First-principles data

PbTb₂Te₄ [P2/m] was studied in hybrid DFT (HSE06) (remark: 4f levels left out), where its calculated least direct gap equals 1.66 eV and its calculated band gap with spin-orbit coupling equals 1.35 eV. When PbTb2Te4 (phase not stated) is measured, the band gap is 0.49 eV.

Co₅Ir₂ [C2/m] was studied in DFT (r2SCAN), where its net moment equals 1.7 μB/atom.

Cu₃GeSe₄ [I4̄2m] was studied in r²SCAN+rVV10, where its net moment equals 0.0 μB/atom.

Within DFT (r2SCAN), Cu2Mg11O13 [C2/m] is found to have a largest atomic moment of 0.59 μB, a magnetisation of 0.00 T and a lead of parallel spins over the best other order of -65.5 meV per magnetic atom.

Within DFT (r2SCAN), the (331) surface of Sb2O5 [C2/c] is found to have a surface energy of 1.1 J/m2.

Within DFT (r2SCAN), Ba₃O₇Ru₂ [I4/mmm] is found to have a mass that the first step gives off as O2 of 2.2 %.

Within DFT (r2SCAN), a (010) slab of Cu₂Nb₈O₂₁ [C2/m] (remark: may be polar) is found to have a surface energy of 0.8 J/m2.

In₂Se₄Sn [Pnma] was studied in HSE06 with spin-orbit coupling, where its excess of the least direct gap over the band gap by HSE06 with spin-orbit coupling equals 0.25 eV and its narrowing of HSE06's band gap by spin-orbit coupling equals 0.03 eV.